Computed values

According to r²SCAN+rVV10, GdAs31Te16Se32 in Cm (remark: the magnetic order is undecided) has a net spin moment of 0.1 μ_B/atom.
At the HSE06 level, SrZr(PO4)2 in P-1 shows a theoretical direct band gap of 6.16 eV.
At the r²SCAN+U level, NiThO3 in Pnma shows an elastic shear modulus of 74 GPa and an elastic modulus of 195 GPa.
At the r²SCAN+rVV10 level, the (401) facet of LiB4N4 in C2/m shows a surface energy γ of 0.4 J/m².
According to r²SCAN+U, Co2Ga4O9 in P-3c1 has a K_0 of 244 GPa.
At the r²SCAN level, Co10GaB3 in Fm-3m shows an elongation of the Wulff shape of 1, a flatness of the Wulff construction of 1, an average surface energy γ_avg of the Wulff particle of 2.36 J/m², a formation energy of a 5 nm nanoparticle of 0.095 eV atom⁻¹ and a particle sphericity from the Wulff construction of 0.97.
At the r²SCAN level, the (001) facet of Hf5Re3Hg3 in I4mm (slab: large) shows a hydrogen adsorption energy calculated with the r²SCAN functional of 0.14 eV.
At the the study of a defect (r²SCAN, against HSE06's band edges) level, an interstitial H atom in Li2Ga2TiGeO8 in R3 shows an E_form (mid-gap Fermi level, growth conditions favoring the defect) of 0.42 eV.